At the r2SCAN level, B5 Ca2 H3 O11 [C2, no. 5] shows an electron effective mass along a direction 23° from the reciprocal axis c* of 0.57 m₀, a m_e*[010] of 0.60 m₀ and an effective mass of electrons at an angle of 4° to [10−1] of 0.69 m₀.
According to r²SCAN+U+rVV10, Br8 Fe2 Ni1 [C2/m, no. 12] has a m_e*[010] of 10 m₀ and an electron mass parallel to the c-axis of 15 m₀.